Computed values

1. Fe4Co in I4/mmm, (100) surface: DFT-r2SCAN work function 3.8 eV
2. β-Mn2V2O7(021) surface in C2/m, no. 12: r2SCAN+U surface energy 0.7 J/m2
3. PbTeSe3 in Pnma, no. 62: r2SCAN+rVV10 energy of formation -0.2 eV/atom
4. CuHg2AlTe4 in I-4, no. 82, temperature: 300, doping: 20: DFT-r2SCAN ratio of the best axis's peak power factor with electrons at 300 K to the worst axis's at that doping 1.1, complexity factor with 10²⁰ holes per cm³ at 300 K 1.6, ratio of the best axis's peak power factor with holes at 300 K to the worst axis's at that doping 1.0
5. Y6IrO12 in R-3, no. 148: DFT-r2SCAN volume 13 Å³/atom
6. CsCrF4 in P-62m: r2SCAN+U energy of formation -3.1 eV/atom
7. CaTi3O in Cmcm, no. 63: DFT-PBEsol density 3.66 g/cm³, energy above competing phases 267 meV/atom, states at Fermi level 0.77 per eV per atom
8. Mg6TiO8 in Fm-3m: G0W0 from r2SCAN, before the exciton computed band gap by G0W0, before the exciton 6.70 eV
9. Sc16Co24Ir7As in C2/m, no. 12: DFT-r2SCAN computed band gap 0.0 eV
10. Pd4Cu5Al in R-3m, no. 166: r2SCAN+rVV10 volume 13 Å³/atom
11. BaNb4O11 in P6_322, no. 182: DFT-r2SCAN net moment 0.0 μB/atom
12. LiBaPb11 in C2/m, no. 12, spin-unpolarized: r2SCAN+rVV10 energy of formation -0.2 eV/atom